DFT results

Task: estimate the DFT-r2SCAN result for PbSe3SnZn (P3m1).
Answer: harmonic average of the effective mass of holes over crystal directions 0.534 mₑ

Q: What does SevenNet-l3i5 (machine-learned potential) give for Pd12In3Sn (P4/mmm)?
A: The lowest optical phonon frequency at Γ (imaginary shown as negative) is 46.24 cm-1.

Task: estimate the DFT-r2SCAN result for Sc2BiSb (P3m1) (P3m1 order with 12% unlike pairs).
Answer: DOS near EF (about ±0.4 eV) 0.218 states/eV per atom and relative energy vs. the P3m1 ordering with 25% heteroatomic pairs 0.368 meV per atom

Task: estimate the DFT-r2SCAN result for MgRh4In3 (Cmmm) (on the lattice of MgRh4Al3).
Answer: DOS near EF (about ±0.2 eV) 0.151 states/eV per atom

Q: What does DFT-r2SCAN give for Ge2Li (R-3m) (uniaxial strain ∥ [0001]: +2%)?
A: The unit cell dimension a is 3.919 angstrom, the calculated density is 4.193 g/cc, the mean distance to the closest neighbouring atom is 2.572 angstrom and the average strain perpendicular to the loading direction is -0.086 %.

Task: estimate the DFT-r2SCAN result for AuInNiPd (Pmmm) (remark: doubtful).
Answer: average Fermi velocity 4.438 10⁵ m/s

Task: estimate the PET-OMat-S (machine-learned potential) result for Hg2MgMn2Te5 (Cm) (remark: without LO-TO splitting).
Answer: highest-frequency Γ mode without LO–TO splitting 240 cm-1

Q: What does DFT-PBEsol give for Al2Ga2MgO8Zn (Imm2) (biaxial ε∥ = -1%, (001) plane)?
A: The photon energy at which the absorption coefficient reaches 10 μm⁻¹ is 4.661 eV, the reflectance at 589 nm is 10.29 %, the refractive index n (λ = 589 nm) is 1.944, the k (589 nm) is 0.000, the refractive index n (λ = 193 nm) is 2.106 and the k (193 nm) is 0.351.

Q: What does DFT-r2SCAN give for Zr3AlS (Cmcm)?
A: The Debye temperature ΘD from the average sound velocity is 394.8 K.

Q: What does PBE0 give for As3GaIn3P (P3m1) (biaxial ε∥ = +0.75%, (0001) plane)?
A: The theoretical Eg is 1.14 eV.

Q: What does DFT (LDA) give for La2Co4GeSb3 (P-4m2)?
A: The DOS near EF (about ±0.2 eV) is 0.740 states/eV per atom, the near-EF spin polarization is -1.86 % and the largest local spin magnetic moment μ_spin is 0.790 μ_B.

Task: estimate the DFT-PBEsol result for C2CaCdO6 (R-3) (lattice fixed to that of CaMgC2O6).
Answer: harmonic average of the effective mass of holes over crystal directions 1.665 mₑ